Calculated properties

When triclinic Cu2B2S3Se (P1) is calculated with HSE03 (remark: doubtful: it includes the strain energy of another functional's geometry), the energy relative to the C2 order with 50% unlike pairs is 3.277 meV/atom.